Calculated properties

[r²SCAN+U] NiCuNaF6 (R3): D_calc = 4.01 g/cm3, ΔE vs. competing phases = 19 meV/atom